Simulation summary

* SiH3OH* dissociation to SiH2OH* + H* at the (10-11) surface of ruthenium: RPBE//rev-vdW-DF2 (remark: it probably has a faster way to split; no saddle, as the path falls straight to the products; a reactant or product has no intact minimum; further bonds break past the saddle) energy of the proposed path's top relative to the gas-phase reactant -1.78 eV
* reaction Mo((CH3)3CN)2* → Mo(CH3C(CH2)(CH3)N)((CH3)3CN)* + H* on Mo(111): RPBE//rev-vdW-DF2 activation barrier from the adsorbed reactant 0.85 eV
* gas-phase reaction Y(NEtMe)3 → Y(NEtMe)2 + NEtMe: ωB97M(2)//PBE0-D3(BJ) (remark: not checked against measurements) bond dissociation enthalpy at 298 K 343.8 kJ/mol
* rhodium metal (Fm-3m, No. 225), He–vacancy complex, p(He) = 1 bar, vacancies in thermal equilibrium, compound formation neglected: PBEsol on rescaled r2SCAN geometries (remark: not checked against measurements) log10 of the solubility in He atoms per host atom (100 °C) -56.1, log10 of the solubility in He atoms per host atom (400 °C) -33.8, log10 of the solubility in He atoms per host atom (800 °C) -23.4
* non-crystalline In-Zn oxide of metal composition In:Zn = 1:5, O atom (bonded to 2 In and 2 Zn; 2.93 Å from the defect) at interstitial H (charge -1; as a hydroxyl; nearest metals Zn at 2.3 Å, Zn at 2.3 Å, Zn at 2.6 Å, Zn at 2.7 Å and Zn at 2.9 Å): LAK on r2SCAN geometries (remark: such values missed their lab check; a learned potential made the glass; it may ionize in a larger cell; metals trap two of the electrons, and in HSE06 such forms are almost never as stable as charge +1) quadrupole coupling C_Q of ¹⁷O -1.74 MHz
* (110)-oriented γ-TiAl with Al(CH3CH(CH2)CH3)2Cl adsorbed on its Al-terminated surface: detailed balance with unit sticking on optB88-vdW//rev-vdW-DF2 (remark: the same calculation in rev-vdW-DF2 missed its lab check on binding energies; some starts fell apart, so it may be short-lived) log10 of the desorption rate constant in s⁻¹ (200 °C) 2.7, log10 of the desorption rate constant in s⁻¹ (300 °C) 5.5, log10 of the desorption rate constant in s⁻¹ (400 °C) 7.5
* Σ9 (114)[1-10] symmetric tilt grain boundary in rock-salt MgO: r2SCAN (remark: from thin grains and few k-points, so it can be tenths of an eV off) highest occupied level relative to the bulk valence band maximum 0.60 eV, lowest empty level relative to the bulk conduction band minimum -1.75 eV
* aq. reaction producing CH4 + SiF(OH)2(OSiH3) from Si(OH)2(CH3)(OSiH3) + HF, 1 mol dm⁻³ in pure water, undissociated forms, no explicit solvent: LC-ωPBE-D3(BJ)/SMD//B3LYP-D4 (remark: checked against only a few measurements; the continuum hydrates HF too weakly) Gibbs energy of reaction at 25 °C -126.3 kJ/mol
* Ca-doped tetragonal (P42/nmc) ZrO2 with Ca on 3.12% of cation sites and compensating vacancies on 1.56% of O sites, epitaxially strained to the (111) plane of the polar phase at -2% biaxial strain, in its own lowest-energy orientation, single Zr31CaO63 SQS: r2SCAN (remark: the same calculation in r2SCAN+rVV10 missed its lab check) energy relative to the polar Pca21 film -4.1 meV per formula unit
* amorphous mixed oxide of indium, gallium and zinc in the atomic proportions 1:3:2, Zn atom (bonded to 4 O; 3.31 Å from the defect) at an O vacancy holding two H (charge 0; as two H on metals; the missing O was bonded to 2 Ga and 1 Zn; nearest metals Ga at 1.9 Å, Ga at 2.0 Å, Zn at 2.2 Å, Ga at 3.1 Å and Ga at 3.2 Å): r2SCAN (remark: not checked against measurements; a learned potential made the glass; with the core hole its sign may differ) initial-state Zn 1s binding-energy shift (relative to its element's mean in the defect-free film) -0.51 eV, initial-state Zn 1s binding-energy shift (relative to the same atom without the defect) -0.07 eV
* Ruddlesden-Popper Sr3Ti2O7 with 1 Sr replaced by Ba per 2 formula units, stress-free, space group Cmmm, the ideal Ruddlesden-Popper cell's axes a ≤ b: PBEsol on r2SCAN+rVV10 geometries (remark: this method missed its lab check) optical permittivity along a 5.61, optical permittivity along b 5.61, optical permittivity along c 5.29
* bare NiSi (010) substrate (Pnma axes, b < a, c), Al atom (bonded to 3 Cl, and to Si of the surface) of intact adsorbed AlCl3, surface coverage 0.89 nm⁻²: r2SCAN ΔSCF on r2SCAN+rVV10 geometries (remark: not checked against measurements; the thin slab distorts; the surface is metastable, as it has a lower form) core-level Al 2p3/2 binding-energy shift (relative to Al bonded to 3 Cl in gaseous AlCl3, after adding the adsorbate-free surface's work function) -3.77 eV, initial-state part of the Al 2p3/2 shift (relative to Al bonded to 3 Cl in gaseous AlCl3, after adding the adsorbate-free surface's work function) -0.99 eV, final-state (screening) part of the Al 2p3/2 shift (relative to Al bonded to 3 Cl in gaseous AlCl3, after adding the adsorbate-free surface's work function) -2.78 eV
* amorphous Si3N4 film surface with NH2 and NH site densities of 4.3 and 4.3 nm⁻², respectively, reaction Mo(CO)6 → Mo(CO)5* + CO at a full inhibitor layer of benzotriazole (bound by benzotriazole + NH2* → C6H4N3* + NH3; 3.4 per nm²), supercell area 1.16 nm², p_gas = 10 Pa: transition-state theory on optB88-vdW//r2SCAN+rVV10 (remark: not checked against measurements; a higher saddle may lie on the way; from a constrained structure, not a true saddle; its edge-sharing tetrahedra may be unusually reactive; one patch of a glass that a learned potential made; the constraint may raise the top; the slab has a lower form; with estimated vibrations) log10 of the rate constant of the reaction from the adsorbed state in s⁻¹ (250 °C) -20.5
* polar o-ZrO2 with 3.12% of the cations replaced by Ba and 1.56% of the O sites left vacant as compensation, biaxially strained (-1%) (111) film, single Zr31BaO63 SQS, coherent polarization reversal, O-crossing path through Pbcm (cation planes traversed): LDA (remark: the same calculation in r2SCAN+rVV10 missed its lab check; real films switch at far lower fields) intrinsic coercive field from the path's steepest slope (forward) 16.7 MV/cm, intrinsic coercive field from the path's steepest slope (backward) 15.5 MV/cm
* wurtzite AlN with In on 8.33% of the cation sites and Lu on 8.33% of the cation sites, stress-free, one quasi-random Al40In4Lu4N48 cell, single domain: HSE06 (remark: not checked against measurements) elastic constant C11 348 GPa, elastic constant C12 138 GPa, elastic constant C13 113 GPa, elastic constant C33 326 GPa, elastic constant C44 104 GPa
* 4H-silicon carbide, Ru in an interstitial position (Ru_i), most stable configuration on the diffusion path: HSE06 (remark: a rival form or path lies close; not checked against measurements) lowest principal value of the elastic dipole (positive if it expands the crystal) (charge 0) 24.1 eV, middle principal value of the elastic dipole (positive if it expands the crystal) (charge 0) 25.1 eV, highest principal value of the elastic dipole (positive if it expands the crystal) (charge 0) 31.6 eV
* freestanding rutile-type TiO2 (P42/mnm) nanosheet with (101) faces and a thickness of 6 cation layers, biaxially strained by +2%, no adsorbates: PBEsol on r2SCAN+rVV10 geometries (remark: not checked against measurements; these methods wrongly put other TiO2 phases below rutile) energy relative to the bulk rutile (P42/mnm) phase without strain 316.8 meV per cation, energy of the equally strained crystal that it was cut from relative to the bulk rutile (P42/mnm) phase without strain 25.6 meV per cation
* TiSi(210) surface reaction SiCl3N(CH3)2* → SiCl2N(CH3)2* + Cl* (Si-terminated slab, cell edges b < c < a): rev-vdW-DF2 (remark: this method missed its lab check) activation barrier from the adsorbed reactant 0.27 eV, energy of the transition state relative to the gas-phase reactant -0.60 eV
* reaction ScCp2* + AlH(CH3)2Cl* → Sc(CH3)Cp2* + AlH(CH3)Cl* on Al/Sc-terminated Al3Sc(111): harmonic transition-state theory on r2SCAN+rVV10//rev-vdW-DF2 (remark: the same calculation in rev-vdW-DF2 missed its lab check on barriers; only an estimate, as no saddle converged) log10 of the forward rate constant in s⁻¹ (200 °C, per site at unit coverages) 0.2, log10 of the forward rate constant in s⁻¹ (300 °C, per site at unit coverages) 2.3, log10 of the forward rate constant in s⁻¹ (400 °C, per site at unit coverages) 3.7, log10 of the backward rate constant in s⁻¹ (300 °C, per site at unit coverages) 5.1
* slab model of the orthorhombic Pca21 HfO2 (001) surface (free-standing, 4 cation layers), polar direction [001], 1×2 periodicity, 1 O²⁻ relocated per 52 Å² cell (negative face → positive face, by as-cleaved polarity): r2SCAN+rVV10 (remark: not checked against measurements; the film left that phase as it relaxed, and what it became depends on the search) mean bond length of O bound to 2 cations (at the polarization's negative face) 1.97 Å, mean Bader charge of O bound to 2 cations (at the polarization's negative face) -1.23 e, mean bond length of O bound to 3 cations (at the polarization's negative face) 2.09 Å, mean Bader charge of O bound to 3 cations (at the polarization's negative face) -1.31 e, mean bond length of O bound to 4 cations (at the polarization's negative face) 2.22 Å, mean Bader charge of O bound to 4 cations (at the polarization's negative face) -1.38 e
* gaseous RuO3F2⁻, doublet, anion of: difluorotrioxoruthenium: ωB97X-D3(BJ) zero-point energy 0.350 eV, lowest harmonic wavenumber 190 cm-1, highest harmonic wavenumber 921 cm-1
* clean GaAs(111)A-(2×2) surface, neutral P atom on As's site, 1.66 nm² slab cell: ωB97M-V//r2SCAN+rVV10 (remark: r2SCAN+rVV10 missed its lab check) segregation energy from the sixth atomic layer to the second atomic layer (a fourfold site) (negative if favourable) 0.13 eV, segregation energy from the sixth atomic layer to the second atomic layer (a threefold site) (negative if favourable) 0.17 eV, segregation energy from the sixth atomic layer to the fourth atomic layer (negative if favourable) 0.04 eV
* gaseous Mo(SiH3)F4, name: tetrafluoro(silyl)molybdenum: ωB97M-V//ωB97X-D3(BJ) (remark: not checked against measurements) adiabatic electron affinity 3.31 eV
* Al6Re (Cmcm, No. 63): r2SCAN + SOC (remark: not checked against measurements) ballistic conductance per area (across the (111) plane) 0.254 ×10¹⁵ S/m², ballistic conductance per area (mean over all planes) 0.257 ×10¹⁵ S/m²
* gas-phase silylation reaction TaBr5 + SiH2Cl2 → Ta(SiHCl2)Br4 + HBr: ωB97X-D3(BJ) Ta-Si distance (new bond in the first product) 2.55 Å, Ta-Si Mayer bond order (new bond in the first product) 0.86, Hirshfeld charge on the Ta in the first product 0.37 e, H-Br distance (new bond in the second product) 1.42 Å, H-Br Mayer bond order (new bond in the second product) 0.99
* gas-phase dissociation ZnEt2(NH3)⁻ (in loosely held pieces) → ZnEt(NH3) + C2H5⁻: ωB97M-V//ωB97X-D3(BJ) (remark: not checked against measurements; more diffuse functions might bind the anion more; the ion is at best metastable; a dipole-bound anion wouldn't show in this basis) dissociation energy at 0 K 2.54 eV
* N-covered RuAl(110) at a coverage of 12.0 N atoms/nm², starting from the clean surface, reaction 1/2 N2(g) → N(surface), lateral cell area of 1.00 nm²: RPBE//r2SCAN+rVV10 (remark: r2SCAN+rVV10 missed its lab check; a rebuilt layer, which a real surface needn't reach; r2SCAN+rVV10's magnetism here may be an artefact) mean reaction energy (from zero up to this coverage) 0.08 eV, mean reaction energy (from 8.0 per nm² up to this coverage) 0.05 eV
* scandium-doped wurtzite GaN (50% of cation sites), film orientation (0001), biaxial strain +3%, one Ga24Sc24N48 SQS, switching path: uniform, via layered hexagonal: r2SCAN+rVV10 (remark: this method missed its lab check; real films switch at far lower fields) intrinsic coercive field from the path's steepest slope (forward) 8.1 MV/cm, intrinsic coercive field from the path's steepest slope (backward) 7.9 MV/cm
* adsorbed NH layer on N-terminated ε-phase TaN(10-11), simulation cell of 1.12 nm² in the surface plane: rev-vdW-DF2 (remark: the surface itself rearranges) work function (12.5 per nm²) 3.74 eV, mean Bader charge per adsorbate (12.5 per nm²) -0.80 e
* amorphous mixed oxide of indium, gallium and zinc in the atomic proportions 1:2:1, O atom (bonded to 3 Ga at 1.83 to 2.03 Å), quenched structure 2, no defects: r2SCAN (remark: such values missed their lab check; a learned potential made the glass) quadrupole coupling C_Q of ¹⁷O 5.22 MHz, field-gradient asymmetry η 0.78
* interstitial molecular N2 in amorphous In-Ga-Zn-O with In:Ga:Zn of 3:2:1, n-type limit with EF at the CBM, vs. N2 gas: DD-PBE0 (remark: a learned potential made the glass; not checked against measurements; without dispersion) standard deviation over sites beside voids of the formation energy (charge 0) 0.46 eV
* low-density amorphous structure of InGaZnO4 at 5.53 grams per cubic centimetre, In atom (bonded to 5 O; to 6 O without the defect; 2.42 Å from the defect) at an O vacancy (charge +2; the missing O was bonded to 3 In and 1 Ga; nearest metals Ga at 2.1 Å, In at 2.4 Å, In at 2.4 Å, In at 2.6 Å and In at 3.1 Å): r2SCAN (remark: such values missed their lab check, which had only other elements; a learned potential made the glass) quadrupole coupling C_Q of ¹¹⁵In 190 MHz, field-gradient asymmetry η 0.36